Task: estimate the r²SCAN result for a (11-20) surface slab of MgLa2HfO6 (about 11 Å thick, with selenium in place of the outermost oxygen).
Answer: electron affinity (EA) 4.0 eV